DFT results

crystal & symmetry & case & method & remark & result \\
\hline
Pt5YTe & P4/mmm & - & r2SCAN meta-GGA & doubtful: two programs disagree under PBEsol & c-axis lattice parameter 7.774 Å \\
Al4MgSr & P6/mmm & -1% uniaxial strain parallel to [11-20] & r2SCAN meta-GGA & - & c-axis lattice parameter 7.307 Å; longest Sr bond length in the first coordination shell 3.653 Å \\